Calculated properties

Q: What does AM05 give for Se (P3_121, #152)?
A: The elastic stiffness coefficient c33 is 86.08 GPa, the elastic stiffness coefficient c44 is 24.93 GPa, the VRH Poisson's ratio is 0.195, the isotropic aggregate V_P is 2.483 km/s, the polycrystalline transverse sound velocity is 1.529 km/s and the Debye temperature Θ_D from the average sound velocity is 170.0 K.
In experiments on Se (P3121), the C33 is 76.1 GPa (trigonal, single crystal, 298 K), the C44 is 14.8 GPa (trigonal, single crystal, 298 K), the Poisson's ratio is 0.27 (trigonal, isotropic value calculated from elastic data), the longitudinal speed of sound is 3.35 km/s (293 K) and the Debye temperature is 151 K (trigonal, calorimetric). In experiments on Se (amorphous), the transverse speed of sound is 0.96 km/s (290 K).

Q: What does PBE+D3(BJ) give for β-InSe?
A: The elastic stiffness coefficient c33 is 36.40 GPa and the elastic stiffness coefficient c44 is 8.28 GPa.